DFT results

crystal & symmetry & system & method & result & measured \\
\hline
SrPt2B & P3212 & - & r2SCAN & a-axis length 5.662 Å; c 7.537 Å & - \\
NaAcFeH6 & P3m1, no. 156 & - & r2SCAN & a-axis length 4.933 Å; c 4.455 Å & - \\
Zr2InC & R-3m, no. 166 & - & r2SCAN & a-axis length 3.360 Å; c 22.53 Å & - \\
cubic hafnium(IV) nitride & - & Pd_Hf center, doped with 4.17% palladium & PBEsol & a-axis length 6.660 Å; average distance from the dopant site to its 8 nearest neighbors 2.356 Å; relative change in volume per atom 0.374 % & - \\
CdHgZnTe3 & P3m1, no. 156 & Ga_Zn center (site 2 of 2), 1 out of 8 & r2SCAN & a-axis length 4.554 Å; c 22.27 Å; average distance from the dopant site to its 4 nearest neighbors 2.788 Å; relative change in volume per atom 0.859 % & - \\
DyTl3 & Pm-3m, no. 221 & Cd_Tl center, 1 out of 24 & PBEsol & a-axis length 4.683 Å; average distance from the dopant site to its 12 nearest neighbors 3.283 Å; relative change in volume per atom -0.595 % & - \\
Hf2PdAg3 & P4mm, no. 99 & Pt_Pd center, 1 out of 4 & PBEsol & a-axis length 3.477 Å; c 8.726 Å; average distance from the dopant site to its 10 nearest neighbors 2.845 Å; relative change in volume per atom 0.139 % & - \\
alpha-boron & - & - & PBEsol & a-axis length 4.873 Å; c 12.49 Å & a = 4.908, c = 12.567 Å (α-rhombohedral, hexagonal cell) \\
β-strontium orthosilicate & - & Nb_Si center, 1 out of 4 & HSE06 & a-axis length 5.724 Å; b 7.162 Å; c 11.49 Å; average distance from the dopant site to its 4 nearest neighbors 1.894 Å; relative change in volume per atom 4.429 % & - \\
PtNi6 & R-3, no. 148 & - & r2SCAN & a-axis length 6.663 Å; c 6.180 Å; ρ_calc 11.47 g/cm3; nearest-neighbor distance averaged over all atoms 2.475 Å; mean interatomic distance between nickel and its 12 nearest neighbouring atoms 2.517 Å & - \\
ScPt2Zn3 & P6/mmm & Ta substituting for Sc, 1 in 6 & r2SCAN & a-axis length 5.059 Å; c 4.288 Å; average distance from the dopant site to its 6 nearest neighbors 2.886 Å; relative change in volume per atom -1.628 % & - \\
Rh4Co & R-3m, no. 166 & - & PBEsol & a-axis length 2.649 Å; c 32.08 Å; ρ_calc 12.02 g/cm3; nearest-neighbor distance averaged over all atoms 2.591 Å; minimum atomic pair distance r_min 2.552 Å & - \\
W2Ir5Pt & Amm2 & - & r2SCAN & a-axis length 4.417 Å; b 5.533 Å; c 9.539 Å & - \\
Ba2LaNbO6 & C2/m, no. 12 & Bi_Nb center, 1 out of 4 & HSE06 & a-axis length 10.54 Å; b 6.107 Å; c 6.168 Å; average distance from the dopant site to its 6 nearest neighbors 2.086 Å; relative change in volume per atom 1.278 % & - \\
La6PtSe5 & C2/m, no. 12 & Sr_La center (site 1 of 2), 1 out of 18 & r2SCAN & a-axis length 7.525 Å; b 12.98 Å; c 7.503 Å; average distance from the dopant site to its 6 nearest neighbors 3.108 Å; relative change in volume per atom 0.377 % & - \\
Sc2Hf3Co2 & P-1 & - & r2SCAN & a-axis length 3.283 Å; b 5.755 Å; c 7.842 Å; ρ_calc 9.247 g/cm3; nearest-neighbor distance averaged over all atoms 2.576 Å; mean interatomic distance between hafnium and its 3 nearest neighbouring atoms 2.597 Å & - \\